DFT results

Task: estimate the GGA-PBEsol result for monolayer In<sub>2</sub>S<sub>3</sub> in the α-In<sub>2</sub>Se<sub>3</sub> structure (uniform polarization reversal at fixed lattice) (remark: not checked against measurements; rough).
Answer: barrier out of a deeper well on the path 57 meV per 5-atom cell